Calculated properties

rev-vdW-DF2 run on Al₄Ga₃BN₈ [Pm] finished: theoretical minimum direct energy gap = 2.988 eV
PBE run on SnAs₂S₄ [Pnma] finished: volume = 23 Å³/atom